Relaxed structures from a DFT study of Mg on Al's site at the Al core of the 30° Shockley partial in AlSb (F-43m)

They can include metastable forms and reference structures, such as a clean host or a free molecule. Learned potentials proposed many of the starting structures, and made any amorphous part.

The defect in the dipole's cell (Al287MgSb288, net moment 1 μB), relaxed in r2SCAN:
576
Lattice="23.3494 -21.4254 1.0394 22.1577 21.4254 -0.9375 0 0 17.4789" pbc="T T T"
Sb 13.613 10.253 -0.407
Al 16.159 11.126 -0.262
Al 31.292 11.14 -0.326
Sb 18.732 6.682 -0.213
Sb 26.309 6.668 -0.174
Al 21.261 7.564 -0.175
Al 28.821 7.558 -0.228
Sb 21.231 10.237 -0.192
Sb 28.789 10.228 -0.238
Al 23.754 11.123 -0.184
Sb 16.187 13.802 -0.241
Al 18.722 14.701 -0.16
Al 26.273 14.688 -0.179
Sb 23.87 3.104 -0.087
Al 18.803 4.011 -0.138
Al 26.382 3.996 -0.109
Sb 23.756 13.798 -0.148
Sb 18.821 17.378 -0.055
Sb 26.301 17.363 -0.098
Al 24.001 0.433 0.046
Al 16.576 0.459 0.049
Al 21.347 18.282 -0.032
Sb 14.12 -0.487 0.137
Al 14.142 -3.168 0.299
Al 29.25 -3.126 0.263
Sb 34.479 -3.906 0.399
Al 11.684 -6.866 0.5
Al 34.45 -6.611 0.51
Sb 11.713 -4.237 0.507
Sb 9.136 -7.631 0.643
Al 6.645 -3.151 0.772
Al 37.062 -3.079 0.904
Sb 6.698 -0.458 0.932
Al 4.249 0.485 1.042
Sb 44.883 -0.459 1.156
Al 42.376 0.451 1.211
Sb 37.197 -0.403 1.348
Sb 4.611 3.142 1.319
Al 7.178 4.013 1.393
Sb 7.239 6.692 1.494
Al 37.575 4.103 1.631
Sb 37.617 6.76 1.663
Al 9.791 7.551 1.7
Sb 12.442 3.074 1.825
Sb 35.075 3.259 1.822
Al 32.582 7.626 1.817
Sb 32.566 10.284 1.837
Al 12.347 11.176 1.755
Sb 14.912 6.683 1.865
Sb 30.092 6.68 1.947
Sb 17.435 10.238 1.933
Sb 10.438 -0.668 1.996
Al 14.969 4.007 1.951
Al 30.153 4.005 2.021
Sb 22.528 6.67 2.018
Al 17.451 7.564 1.959
Al 25.048 7.556 2.012
Sb 25.014 10.228 1.997
Al 19.965 11.129 1.991
Al 27.531 11.114 1.956
Sb 19.981 13.805 2.026
Sb 27.523 13.785 1.987
Al 22.508 14.697 2.048
Sb 32.745 -0.456 2.144
Sb 20.079 3.111 2.069
Sb 27.65 3.106 2.079
Al 22.6 3.998 2.086
Sb 22.575 17.373 2.144
Al 25.093 18.281 2.118
Sb 25.3 -0.461 2.228
Al 20.243 0.445 2.248
Al 27.809 0.434 2.197
Sb 17.734 -0.449 2.294
Al 12.822 0.449 2.253
Sb 20.4 -18.295 2.393
Al 22.921 -17.39 2.356
Sb 22.992 -14.714 2.44
Al 22.988 -6.689 2.449
Sb 22.922 -4.016 2.378
Al 17.875 -3.121 2.404
Al 25.442 -3.132 2.386
Al 17.974 -13.798 2.508
Al 25.52 -13.824 2.451
Sb 17.976 -11.129 2.534
Sb 25.546 -11.147 2.481
Al 28.079 -10.262 2.528
Al 20.493 -10.246 2.484
Sb 20.468 -7.573 2.466
Sb 28.072 -7.584 2.498
Sb 15.375 -4.03 2.499
Sb 30.565 -4.014 2.477
Al 33.098 -3.089 2.516
Al 15.419 -6.704 2.55
Al 30.607 -6.692 2.576
Al 10.401 -3.282 2.619
Al 35.068 0.711 2.614
Sb 33.168 -11.178 2.686
Al 12.934 -10.284 2.677
Sb 12.92 -7.623 2.711
Sb 35.719 -7.553 2.731
Al 7.874 -6.758 2.843
Sb 7.889 -4.093 2.904
Al 38.272 -6.701 2.968
Al 8.163 0.459 3.001
Sb 38.331 -4.021 3.077
Al 40.894 -3.147 3.165
Sb 3.076 -0.46 3.233
Al 0.58 0.458 3.291
Sb 41.152 -0.473 3.389
Al 38.656 0.403 3.484
Sb 8.502 3.084 3.561
Sb 38.805 3.105 3.75
Al 11.079 3.913 3.942
Sb 11.076 6.616 3.914
Al 36.364 7.622 3.867
Al 33.867 4.181 4.017
Sb 33.829 6.819 4.004
Al 13.611 7.555 4.027
Sb 13.613 10.249 3.967
Al 31.308 11.138 4.044
Al 28.833 7.567 4.137
Sb 28.797 10.239 4.131
Al 16.155 11.132 4.103
Sb 16.177 13.814 4.128
Sb 16.256 3.112 4.177
Sb 31.428 3.105 4.187
Al 18.794 3.996 4.235
Sb 18.728 6.667 4.157
Sb 26.32 6.671 4.195
Al 21.256 7.558 4.196
Sb 21.234 10.233 4.176
Al 23.758 11.124 4.185
Sb 23.77 13.801 4.219
Al 18.716 14.697 4.214
Al 26.29 14.696 4.189
Sb 23.877 3.108 4.281
Al 26.388 3.997 4.258
Sb 18.779 17.375 4.314
Sb 26.352 17.376 4.269
Al 21.314 18.278 4.336
Sb 21.542 -0.453 4.423
Sb 29.024 -0.465 4.423
Al 16.409 0.45 4.445
Al 24.048 0.438 4.408
Al 31.524 0.409 4.354
Sb 24.165 -18.29 4.535
Al 19.148 -17.395 4.595
Al 26.702 -17.386 4.55
Sb 26.781 -14.71 4.639
Al 21.733 -13.821 4.633
Sb 24.257 -7.581 4.642
Sb 19.145 -4.017 4.585
Sb 26.729 -4.025 4.588
Al 21.654 -3.124 4.552
Al 29.257 -3.129 4.629
Sb 13.879 -0.469 4.563
Sb 19.215 -14.716 4.673
Al 29.321 -13.824 4.708
Sb 21.75 -11.144 4.666
Sb 29.36 -11.141 4.727
Al 16.719 -10.251 4.731
Al 24.275 -10.256 4.663
Sb 16.696 -7.582 4.72
Al 19.207 -6.689 4.653
Al 26.787 -6.699 4.669
Al 14.098 -3.138 4.674
Sb 14.212 -11.15 4.831
Al 31.902 -10.252 4.846
Sb 31.918 -7.558 4.786
Sb 34.483 -3.908 4.772
Al 11.624 -6.693 4.878
Al 34.455 -6.615 4.883
Sb 11.59 -3.996 4.892
Sb 9.13 -7.619 5.014
Al 6.715 -3.156 5.136
Al 37.07 -3.108 5.248
Sb 6.974 -0.473 5.24
Al 35.119 0.714 5.239
Al 4.443 0.455 5.372
Sb 44.823 -0.463 5.557
Al 42.325 0.448 5.629
Sb 37.435 -0.476 5.698
Sb 4.64 3.127 5.677
Al 7.196 4.003 5.742
Sb 7.249 6.685 5.851
Al 37.61 4.087 5.953
Sb 37.629 6.748 6.025
Sb 35.123 3.231 6.14
Al 9.796 7.549 6.062
Al 12.346 11.174 6.127
Sb 12.4 3.047 6.217
Sb 14.899 6.662 6.24
Al 32.582 7.623 6.218
Sb 32.566 10.283 6.221
Al 14.946 3.98 6.33
Sb 30.09 6.682 6.317
Al 17.442 7.548 6.324
Sb 17.434 10.223 6.29
Al 27.528 11.11 6.326
Sb 20.083 3.113 6.438
Sb 27.65 3.106 6.45
Al 30.153 4.007 6.352
Sb 22.529 6.671 6.387
Al 25.048 7.555 6.377
Sb 25.012 10.227 6.367
Al 19.964 11.121 6.357
Sb 19.987 13.797 6.389
Sb 27.516 13.78 6.364
Al 22.512 14.694 6.41
Sb 32.972 -0.397 6.495
Al 22.603 3.999 6.453
Sb 22.581 17.371 6.492
Al 25.1 18.285 6.467
Sb 17.761 -0.455 6.595
Sb 25.287 -0.461 6.623
Al 20.262 0.446 6.58
Al 27.793 0.434 6.602
Al 22.91 -17.389 6.73
Sb 22.918 -4.017 6.749
Al 25.436 -3.133 6.749
Sb 20.386 -18.296 6.766
Sb 22.987 -14.712 6.811
Al 25.514 -13.816 6.822
Sb 20.466 -7.574 6.841
Al 22.986 -6.69 6.821
Sb 15.378 -4.036 6.841
Sb 30.589 -3.992 6.84
Al 17.877 -3.125 6.759
Al 12.665 0.43 6.805
Al 17.98 -13.799 6.873
Sb 17.978 -11.13 6.908
Sb 25.547 -11.139 6.851
Al 28.082 -10.253 6.901
Al 20.494 -10.246 6.856
Sb 28.081 -7.573 6.867
Al 15.424 -6.708 6.905
Al 30.618 -6.676 6.945
Al 33.127 -3.054 6.889
Al 12.932 -10.285 7.013
Sb 12.922 -7.625 7.006
Sb 33.169 -11.18 7.055
Sb 35.713 -7.554 7.108
Al 7.867 -6.766 7.222
Al 10.375 -3.278 7.196
Sb 7.866 -4.106 7.314
Al 38.266 -6.707 7.35
Sb 38.31 -4.025 7.438
Al 40.871 -3.143 7.549
Sb 3.125 -0.455 7.527
Al 0.626 0.457 7.614
Al 8.001 0.485 7.556
Sb 10.37 -0.661 7.812
Sb 41.067 -0.461 7.813
Al 38.569 0.479 7.934
Sb 8.463 3.113 7.952
Sb 38.791 3.152 8.13
Al 36.365 7.625 8.225
Al 11.056 3.926 8.324
Sb 11.065 6.623 8.287
Sb 13.612 10.245 8.335
Al 33.876 4.046 8.357
Sb 33.861 6.72 8.367
Al 13.605 7.554 8.396
Al 31.291 11.141 8.412
Sb 16.277 3.114 8.545
Sb 18.731 6.683 8.529
Al 28.821 7.556 8.506
Sb 21.229 10.237 8.549
Sb 28.789 10.227 8.501
Al 16.162 11.11 8.462
Sb 16.195 13.78 8.48
Sb 31.399 3.133 8.552
Al 18.801 4.012 8.602
Al 26.383 3.996 8.625
Sb 26.309 6.668 8.565
Al 21.259 7.564 8.565
Al 23.753 11.123 8.555
Sb 23.755 13.798 8.593
Al 18.724 14.693 8.574
Al 26.272 14.688 8.56
Sb 26.301 17.363 8.643
Al 31.651 0.476 8.659
Sb 23.87 3.104 8.651
Sb 18.813 17.37 8.663
Al 21.343 18.277 8.692
Sb 21.491 -0.454 8.801
Sb 29.132 -0.453 8.771
Al 24.003 0.433 8.784
Al 16.573 0.459 8.787
Sb 24.177 -18.291 8.894
Al 26.713 -17.389 8.906
Sb 26.722 -4.018 8.947
Al 21.644 -3.124 8.922
Sb 14.118 -0.487 8.876
Al 19.153 -17.392 8.974
Sb 19.214 -14.714 9.045
Sb 26.785 -14.713 8.999
Al 21.733 -13.82 9.006
Sb 21.753 -11.143 9.035
Al 24.277 -10.255 9.033
Sb 24.261 -7.579 9.01
Al 19.194 -6.687 9.024
Al 26.789 -6.694 9.035
Sb 19.13 -4.013 8.957
Al 14.141 -3.167 9.04
Al 29.247 -3.127 8.976
Al 29.327 -13.836 9.071
Sb 29.36 -11.151 9.094
Al 16.708 -10.251 9.1
Sb 16.679 -7.579 9.092
Sb 14.19 -11.132 9.197
Al 31.899 -10.259 9.216
Sb 31.911 -7.563 9.157
Al 11.683 -6.865 9.24
Sb 11.712 -4.236 9.249
Sb 34.46 -3.91 9.154
Al 34.447 -6.619 9.263
Sb 9.135 -7.63 9.383
Al 6.644 -3.151 9.512
Al 37.052 -3.129 9.637
Sb 6.697 -0.458 9.671
Al 4.247 0.484 9.783
Sb 44.9 -0.465 9.902
Al 42.399 0.441 9.974
Sb 37.268 -0.449 10.096
Sb 4.608 3.14 10.058
Al 7.176 4.01 10.132
Sb 7.237 6.688 10.233
Al 37.608 4.102 10.35
Sb 37.623 6.759 10.393
Al 9.789 7.546 10.439
Al 32.582 7.624 10.545
Al 12.344 11.175 10.494
Sb 12.441 3.075 10.565
Sb 35.097 3.271 10.586
Sb 14.911 6.684 10.607
Sb 32.566 10.283 10.572
Sb 10.437 -0.668 10.738
Al 14.969 4.008 10.692
Al 30.147 4.01 10.747
Sb 30.091 6.683 10.683
Al 17.449 7.57 10.7
Al 25.045 7.557 10.75
Sb 17.429 10.245 10.674
Sb 25.012 10.229 10.737
Al 19.961 11.132 10.731
Al 27.528 11.115 10.693
Sb 27.52 13.785 10.727
Sb 20.077 3.113 10.809
Sb 27.648 3.105 10.814
Al 22.598 3.999 10.824
Sb 22.526 6.671 10.758
Sb 19.976 13.808 10.769
Al 22.503 14.697 10.787
Sb 32.774 -0.468 10.949
Al 27.815 0.433 10.929
Sb 22.562 17.374 10.88
Al 25.083 18.28 10.856
Sb 25.305 -0.461 10.963
Sb 17.732 -0.449 11.032
Al 12.822 0.449 10.993
Al 20.239 0.446 10.985
Sb 20.407 -18.301 11.131
Al 22.925 -17.393 11.095
Sb 22.924 -4.016 11.114
Al 17.877 -3.121 11.143
Al 25.445 -3.132 11.119
Sb 22.991 -14.716 11.18
Al 17.98 -13.798 11.244
Al 25.518 -13.827 11.19
Sb 25.542 -11.15 11.22
Al 20.495 -10.246 11.222
Sb 20.469 -7.573 11.204
Sb 28.062 -7.589 11.236
Al 22.989 -6.689 11.187
Sb 15.376 -4.03 11.239
Sb 30.514 -4.021 11.195
Al 35.132 0.698 11.223
Sb 17.977 -11.129 11.272
Al 28.074 -10.267 11.267
Al 15.419 -6.704 11.289
Al 30.596 -6.701 11.315
Al 33.042 -3.138 11.271
Sb 33.165 -11.185 11.427
Al 12.934 -10.284 11.414
Al 10.399 -3.282 11.36
Sb 12.92 -7.623 11.45
Sb 35.72 -7.559 11.476
Al 7.872 -6.756 11.582
Sb 7.887 -4.092 11.645
Al 38.286 -6.714 11.68
Sb 38.352 -4.074 11.75
Al 8.161 0.458 11.741
Al 40.873 -3.175 11.882
Sb 3.079 -0.462 11.976
Al 0.584 0.453 12.039
Sb 41.152 -0.493 12.135
Al 38.682 0.444 12.24
Sb 8.502 3.083 12.301
Sb 38.83 3.136 12.48
Al 36.369 7.619 12.601
Al 11.079 3.913 12.682
Sb 11.076 6.616 12.655
Sb 33.828 6.831 12.738
Sb 13.612 10.253 12.707
Al 33.835 4.198 12.75
Al 13.61 7.559 12.767
Al 16.151 11.149 12.847
Al 31.306 11.14 12.778
Sb 16.257 3.114 12.918
Sb 31.403 3.121 12.929
Sb 18.725 6.674 12.899
Sb 26.317 6.672 12.932
Al 21.254 7.562 12.936
Al 28.828 7.57 12.873
Sb 21.229 10.237 12.917
Sb 28.795 10.241 12.868
Al 23.754 11.126 12.925
Sb 16.166 13.829 12.874
Al 26.286 14.696 12.929
Sb 23.874 3.107 13.017
Al 18.793 4.001 12.975
Al 26.383 3.998 12.993
Sb 23.765 13.803 12.96
Al 18.706 14.705 12.955
Sb 26.344 17.376 13.009
Al 24.041 0.437 13.139
Al 31.499 0.435 13.112
Sb 18.763 17.382 13.054
Al 21.299 18.275 13.075
Sb 21.537 -0.455 13.158
Sb 29.014 -0.468 13.162
Al 16.409 0.451 13.185
Sb 24.163 -18.294 13.276
Al 19.173 -17.382 13.334
Al 26.699 -17.391 13.291
Sb 19.148 -4.018 13.324
Sb 26.72 -4.026 13.328
Al 21.658 -3.126 13.291
Sb 13.88 -0.468 13.303
Sb 19.221 -14.706 13.414
Sb 26.775 -14.717 13.379
Al 21.739 -13.816 13.374
Al 29.314 -13.835 13.447
Sb 21.751 -11.14 13.405
Al 24.275 -10.255 13.402
Sb 24.255 -7.58 13.382
Al 19.208 -6.69 13.392
Al 26.784 -6.701 13.409
Al 14.099 -3.138 13.413
Al 29.246 -3.136 13.37
Sb 29.345 -11.157 13.466
Al 16.72 -10.251 13.469
Sb 16.696 -7.583 13.458
Sb 31.888 -7.592 13.524
Sb 34.357 -3.966 13.466
Sb 14.212 -11.153 13.567
Al 31.884 -10.275 13.586
Al 11.624 -6.694 13.617
Al 34.408 -6.634 13.612
Sb 11.591 -3.997 13.631
Sb 9.129 -7.618 13.751
Al 6.71 -3.156 13.876
Mg 36.991 -3.138 13.975
Sb 6.976 -0.473 13.981
Al 4.445 0.454 14.114
Al 35.079 0.749 14.173
Sb 44.818 -0.466 14.3
Sb 37.417 -0.406 14.419
Al 42.318 0.443 14.375
Sb 4.64 3.126 14.418
Al 7.196 4.003 14.483
Sb 7.25 6.685 14.59
Al 37.619 4.091 14.69
Sb 37.626 6.751 14.764
Al 9.797 7.551 14.802
Sb 35.097 3.293 14.883
Al 12.347 11.191 14.863
Sb 12.401 3.049 14.957
Sb 14.9 6.666 14.98
Al 32.575 7.633 14.954
Sb 17.427 10.237 15.037
Sb 32.564 10.29 14.956
Al 14.947 3.983 15.07
Al 30.134 4.018 15.101
Sb 22.529 6.671 15.125
Sb 30.084 6.69 15.055
Al 17.44 7.56 15.067
Al 25.048 7.555 15.116
Sb 25.011 10.227 15.105
Al 19.96 11.127 15.099
Al 27.528 11.11 15.065
Sb 19.98 13.803 15.131
Sb 27.515 13.78 15.102
Sb 32.914 -0.423 15.244
Sb 20.084 3.113 15.176
Sb 27.638 3.106 15.187
Al 22.604 3.999 15.193
Al 22.507 14.697 15.152
Sb 22.57 17.374 15.235
Al 25.092 18.284 15.208
Sb 17.762 -0.455 15.334
Al 20.262 0.446 15.318
Al 27.767 0.433 15.334
Sb 25.269 -0.465 15.356
Sb 20.387 -18.299 15.51
Al 22.909 -17.391 15.472
Sb 22.919 -4.018 15.492
Al 17.879 -3.126 15.497
Al 25.438 -3.135 15.496
Al 12.667 0.431 15.546
Sb 22.986 -14.714 15.552
Al 17.98 -13.796 15.613
Al 25.513 -13.818 15.563
Sb 17.977 -11.127 15.647
Sb 25.544 -11.141 15.591
Al 28.078 -10.257 15.641
Al 20.494 -10.245 15.596
Sb 20.466 -7.573 15.581
Sb 28.073 -7.578 15.609
Al 15.425 -6.709 15.644
Al 22.986 -6.691 15.562
Sb 15.379 -4.037 15.579
Sb 30.556 -3.998 15.596
Al 33.098 -3.1 15.606
Sb 12.923 -7.628 15.745
Al 30.61 -6.683 15.684
Sb 33.171 -11.179 15.793
Al 12.933 -10.288 15.751
Sb 35.718 -7.538 15.836
Al 10.374 -3.278 15.934
Al 7.867 -6.767 15.961
Al 38.271 -6.662 16.107
Sb 7.866 -4.107 16.051
Sb 38.356 -4.002 16.247
Al 40.873 -3.145 16.315
Sb 3.125 -0.455 16.268
Al 8.003 0.486 16.296
Al 0.625 0.457 16.353
Sb 10.371 -0.661 16.549
Sb 41.014 -0.45 16.541
Al 38.513 0.549 16.677
Sb 8.464 3.114 16.692
Sb 38.789 3.2 16.89
Sb 11.067 6.627 17.027
Al 36.363 7.624 16.971
Al 11.057 3.928 17.064
Al 33.847 4.076 17.121
Sb 33.85 6.743 17.104
Al 13.606 7.56 17.136
Sb 16.279 3.114 17.284
Sb 31.381 3.135 17.288
Al 31.59 0.472 17.398
Sb 21.49 -0.455 17.54
Sb 29.087 -0.456 17.5
Sb 24.177 -18.291 17.636
Al 26.713 -17.389 17.646
Al 19.157 -17.377 17.714
Sb 26.786 -14.712 17.739
Al 21.735 -13.814 17.746
Sb 19.13 -4.013 17.697
Sb 26.725 -4.019 17.7
Al 21.644 -3.125 17.663
Sb 19.216 -14.702 17.786
Al 29.328 -13.835 17.81
Sb 21.754 -11.139 17.776
Sb 29.361 -11.15 17.833
Al 16.707 -10.25 17.84
Al 24.277 -10.253 17.774
Sb 16.679 -7.579 17.832
Sb 24.261 -7.578 17.752
Al 19.194 -6.687 17.764
Al 26.789 -6.694 17.779
Sb 14.189 -11.133 17.937
Sb 31.914 -7.56 17.895
Al 31.901 -10.255 17.952
